Ga<sub>3</sub>Pd<sub>4</sub>Ge [R3], B<sub>i</sub><sup>0</sup> center, 32-atom cell, from the pure elements by optB86b-vdW (remark: doubtful: it includes the strain energy of another functional's geometry) => defect formation energy 2.82 eV
ordered Sn<sub>0.5</sub>Ge<sub>0.5</sub>Se<sub>0.125</sub>Te<sub>0.875</sub> [P1], Te<sub>Ge</sub><sup>0</sup> center (site 2 of 4), 32-atom cell, from the pure elements by DFT-r2SCAN => defect formation energy 0.87 eV
InIr<sub>2</sub>Ti [P4/mmm], Ti<sub>Ir</sub><sup>0</sup> center, 32-atom cell, from the pure elements by SevenNet-l3i5 (machine-learned potential) => defect formation energy 0.91 eV
PtRuNb<sub>14</sub> [Cmmm], H<sub>i</sub><sup>0</sup> center, 32-atom cell, from the pure elements by DFT-r2SCAN => defect formation energy -0.40 eV
Ni<sub>3</sub>RuTi<sub>4</sub>Si<sub>4</sub> [Pm], Ru<sub>Ti</sub><sup>0</sup> center (site 1 of 4), 24-atom cell, from the pure elements by TM (remark: doubtful: it includes the strain energy of another functional's geometry) => defect formation energy 0.87 eV
BiTi<sub>3</sub> [C2], Ti<sub>i</sub><sup>0</sup> center, 32-atom cell, Ti-rich by DFT-PBEsol => defect formation energy 1.40 eV
Ag4Cu3 [I4mm], neutral O interstitial, 35-atom cell, Ag-rich by DFT-HSE06 (remark: doubtful: it includes the strain energy of another functional's geometry) => defect formation energy 0.09 eV
HgCd<sub>5</sub>Se<sub>5</sub>Te [Cm], V<sub>Se</sub><sup>0</sup> center (site 5 of 5), 36-atom cell, from the pure elements by DFT-HSE06 (remark: doubtful: it includes the strain energy of another functional's geometry) => defect formation energy 2.16 eV
PdTa<sub>2</sub> [Fmmm], Ta<sub>Pd</sub><sup>0</sup> center, 27-atom cell, Ta-rich by optB86b-vdW (remark: doubtful: it includes the strain energy of another functional's geometry) => defect formation energy 1.01 eV
Na<sub>2</sub>KPO<sub>3</sub>S [Cm], V<sub>K</sub><sup>0</sup> center, 32-atom cell, from the pure elements by MACE-MPA-0 (machine-learned potential) => defect formation energy 2.32 eV
Mg3Y3IrCuZn [P3], neutral Mg-on-Y antisite, 27-atom cell, from the pure elements by MS-B86bl (remark: doubtful: it includes the strain energy of another functional's geometry) => defect formation energy 0.89 eV
Pt<sub>2</sub>YCa [P4/mmm], Pt<sub>Ca</sub><sup>0</sup> center, 32-atom cell, from the pure elements by r²SCAN+SOC (remark: doubtful: it includes the strain energy of another functional's geometry) => defect formation energy 1.93 eV